Calculated properties

monoclinic HfO2 in P21/c, interstitial Au, net spin 1 μB at charge 0 and 0 μB at charge -1 by HSE06 (remark: one charge is never the lowest (negative U)) → mass-weighted displacement ΔQ between the charge states (0/-1) 9.68 amu^½ Å, largest displacement of an atom between the charge states (0/-1) 1.02 Å
c-silicon, nitrogen at a substitutional site, net magnetization 1 μB (q = 0), 0 μB (q = -1) by r2SCAN → mass-weighted displacement ΔQ between the charge states (0/-1) 1.74 amu^½ Å, largest displacement of an atom between the charge states (0/-1) 0.23 Å